Task: estimate the rev-vdW-DF2 result for cleavage of AlHBr$_2$* into AlBr$_2$* + H* on a D0₂₃ ZrAl$_3$(110) slab terminated by Al (remark: this method puts whole depositions too far uphill).
Answer: reaction energy with each species adsorbed separately 0.14 eV

Q: What does optB88-vdW//rev-vdW-DF2 give for the reaction Rh(acac)(cod)* → Rh(CH3C(O)CHC(CH2)O)(cod)* + H* on Rh(100) (acac: acetylacetonate, cod: 1,5-cyclooctadiene) (remark: this method puts whole depositions too far uphill; a bond is so stretched that an adsorbate may be little more than its pieces)?
A: The reaction energy with each species adsorbed separately is -0.28 eV.

Q: What does r2SCAN+rVV10//rev-vdW-DF2 give for the reaction CH3OH* → CH3* + OH* on Ru(0001) precovered with 1.3 hfac per nm² (1.59 nm² cell, hfac: hexafluoroacetylacetonate) (remark: not checked against measurements)?
A: The reaction energy with each species adsorbed separately is -0.84 eV.

Q: What does r2SCAN+rVV10//rev-vdW-DF2 give for O$_2$* dissociation to 2 O* on Ir(100) (remark: not checked against measurements)?
A: The reaction energy with each species adsorbed separately is -2.42 eV.

Task: estimate the rev-vdW-DF2 result for *CH$_3$CH(CH$_3$)CH$_3$ → *CH$_3$C(CH$_3$)CH$_3$ + *H on NiAl(100) (Al-terminated) (remark: not checked against measurements).
Answer: reaction energy with each species adsorbed separately -0.43 eV

Q: What does rev-vdW-DF2 give for the reaction Al(iPr-amd)(CH3)* → Al(iPr-amd)* + CH3* on Al/Cu-terminated η2-CuAl(001) (axes b < c < a) (iPr-amd: N,N'-diisopropylacetamidinate) (remark: this method puts whole depositions too far uphill)?
A: The reaction energy with each species adsorbed separately is 0.64 eV.

Q: What does optB88-vdW//rev-vdW-DF2 give for the reaction TiCpCl3* → TiCl3* + (Cp)* on Si/Ti-terminated C54-TiSi2(131) (axes a < b < c) (remark: this method puts whole depositions too far uphill)?
A: The reaction energy with each species adsorbed separately is -1.57 eV.

Q: What does HSE06-D3(BJ)//r2SCAN+rVV10 with a CCSD(T) cluster correction give for the etch step (*O)SiF3 + HF(g) + NH3(g) → *OH + NH3(g) + SiF4(g) (HF breaking the last Si-O back bond, with NH3 as the proton's relay; once the site has reacted with 2 HF) on amorphous SiO$_2$ with a free OH density of 1.4 nm⁻² (initial d(Si-F) = 1.56, 1.57, 1.58 Å and d(Si-O) = 1.59 Å at the reacting Si, 1.59 Å bond broken, cell area 1.45 nm²) (remark: not checked against measurements; one patch of a glass that a learned potential made; one site of one small amorphous model; the product is barely a minimum; the surface is metastable, as it has a lower form)?
A: The adsorbed product complex energy with respect to the isolated reactants is -0.98 eV and the ΔE$_{des}$ for removal of both gas-phase products is 1.07 eV.

Task: estimate the rev-vdW-DF2 result for CH$_3$C(CH)N* → CH$_2$C(CH)N* + H* on Al/Cu-terminated θ-CuAl$_2$(101) (remark: not checked against measurements; the surface itself rearranges).
Answer: reaction energy with each species adsorbed separately 0.33 eV

Task: estimate the optB88-vdW//rev-vdW-DF2 result for SiH$_3$Br(ads) → SiH$_2$Br(ads) + H(ads) on tetragonal MoSi$_2$(110) (Mo/Si termination) (remark: not checked against measurements).
Answer: reaction energy with each species adsorbed separately 0.07 eV

Q: What does rev-vdW-DF2 give for the decomposition of chemisorbed or physisorbed RuH(PF$_3$)$_2$ to surface-bound Ru(PF$_3$)$_2$ and H on Al/Ru-terminated RuAl(110) (remark: this method puts whole depositions too far uphill; a pose with a barely broken bond is lower)?
A: The reaction energy with each species adsorbed separately is -0.31 eV.

Q: What does r2SCAN+rVV10//rev-vdW-DF2 give for the reaction MoCl$_4$* + Si* → MoCl$_3$* + SiCl* on Si-terminated Mo$_5$Si$_3$(110) (remark: this method puts whole depositions too far uphill; a bond is so stretched that an adsorbate may be little more than its pieces)?
A: The reaction energy with each species adsorbed separately is -1.28 eV.

Task: estimate the rev-vdW-DF2 on r2SCAN+rVV10 geometries result for the reaction Sr-O + HF → Sr-F + H-O of one molecule with one Sr-O bond in amorphous SrTiO3 (at one 2.59 Å bond picked as typical, with the attacked Sr bonded to 7 O, and the leaving O to 1 Ti and 3 Sr at angles of 106°, 110° and 118° to the bond) (remark: the same calculation in r2SCAN+rVV10 missed its lab check on reaction energies; a learned potential made the glass; other bonds change too; the search is unsure in glasses with a metal; the molecule falls apart with no barrier; the attacked bond doesn't fully break).
Answer: Δ$_r$E relative to the infinitely separated molecule and glass, negative if exoergic -0.63 eV

Q: What does r2SCAN+rVV10//rev-vdW-DF2 give for the reaction Co(Me-amd)2* → Co(CH3NC(CH3)NCH2)(Me-amd)* + H* on Co/Si-terminated CoSi2(110) (Me-amd: N,N'-dimethylacetamidinate) (remark: this method puts whole depositions too far uphill; may be bound too weakly, as this method favours another spin)?
A: The reaction energy with each species adsorbed separately is -0.44 eV.

Task: estimate the r2SCAN+rVV10//rev-vdW-DF2 result for the reaction Pt(MeCp)* + O* → Pt* + cyclo[C(CH3)(O)CHCHCHCH]* on Pt(111) (remark: this method puts whole depositions too far uphill).
Answer: reaction energy with each species adsorbed separately 0.26 eV

Task: estimate the rev-vdW-DF2 result for the elementary step *Si$_2$Cl$_6$ → *SiCl$_2$SiCl$_3$ + *Cl on the Ni/Si-terminated (010) facet of NiSi in the cell setting with b < a < c (remark: not checked against measurements).
Answer: reaction energy with each species adsorbed separately -1.47 eV